NiCu₆Sn [P2₁/m, No. 11] / r²SCAN / ΔE_f -0.01 eV atom⁻¹
MnCo₃ [Immm, No. 71] / r²SCAN / ΔE_f -0.12 eV atom⁻¹